Computed values

Formula, Symmetry, System, Functional, Result
NaAgO2, Cmcm, -, r²SCAN, E_f -0.74 eV per atom
H₂LiNSr₂, #62, -, HSE, calculated minimum direct band gap 2.49 eV
AsPPt, #198, -, G0W0 from r²SCAN, smallest vertical quasi-particle gap at the G₀W₀ level with an r²SCAN reference 1.71 eV; lowest direct bandgap relative to the fundamental bandgap (one-shot GW from r2SCAN) 0.62 eV
1T-palladium diselenide, -, -, GGA-PBEsol, ω_ln 14.0 meV; London penetration depth λ_L in the clean limit 44 nm; superconducting coherence length in the clean limit 2031 nm; λ⟨ω²⟩ 117 meV²
platinum zinc germanide PtZnGe, #216, -, linear response in r²SCAN, electron-phonon coupling constant λ 1.17
Na4CaBi2, R3m, -, r²SCAN+rVV10, mean atomic volume 30.2 Å^3/atom
Sr-Cu-Zn compound SrCuZn, #62, -, "r²SCAN, from the optical spectrum", plasma frequency of the conduction electrons 4.30 eV
SrSnS3, Pnma, -, r²SCAN, magnetization M 0.00 μB per atom
SnBrF, Pnma, -, r²SCAN+rVV10, mean atomic volume 24.2 Å^3/atom
SrAg2Sb2, I4/mmm, -, r²SCAN, E_f -0.49 eV per atom
D022 HfGa3, I4/mmm, -, GGA-PBEsol, ω_ln 14.6 meV; λ⟨ω²⟩ 77 meV²
CoCuLuO₆Sm, #146, -, "a learned potential, Reuss's bound at 300 K, on a structure that the potential relaxed and DFT didn't", MLIP-predicted bulk modulus (Reuss average) at 300 K 149.2 GPa
O₃RaSi, #36, -, r²SCAN, ε_∞ 2.88; lowest zone-center optical phonon frequency 43 1/cm; highest Γ-point phonon frequency including LO–TO splitting 1062 1/cm; mean polar phonon frequency 129 1/cm
scandium magnesium boride ScMgB, #164, -, r²SCAN, magnetization M 0.00 μB per atom
Sc-Cu-Sn compound ScCuSn, #186, -, "PBEsol, at 300 K with vibrations", V(300 K) from PBEsol including phonons 18.74 Å^3/atom
bismuth gallium oxide BiGaO₃, #6, -, r²SCAN, energy above the convex hull of competing phases 28 meV atom⁻¹
sodium strontium nitride NaSr₂N, #164, -, r²SCAN, density 2.74 g/cm³; energy above the convex hull of competing phases 8 meV atom⁻¹; atomization energy per atom 2.87 eV per atom; D(E_F) 0.35 per eV per atom
La-Mg compound La₅Mg, #12, -, r²SCAN, density 5.78 g/cm³; energy above the convex hull of competing phases 32 meV atom⁻¹; D(E_F) 1.40 per eV per atom
rubidium lithium rhenium oxide RbLi₂Re₃O₁₂, #198, no spin, r²SCAN, density 4.54 g/cm³; atomization energy per atom 5.34 eV per atom
rubidium barium arsenide RbBaAs, #194, -, HSE06+D3, E_f -0.99 eV per atom
platinum telluride PtTe, #166, -, vdW-DF-cx, magnetization M 0.00 μB per atom
AsNb₃O₁₆Y₄, #81, -, r²SCAN+rVV10, magnetization M 0.00 μB per atom
BrF₂K, #166, -, HSE, static ε_r 5.6
HgSiF6, R-3, -, r²SCAN, volumetric elastic modulus 32 GPa; shear modulus 15 GPa; Young's modulus E 39 GPa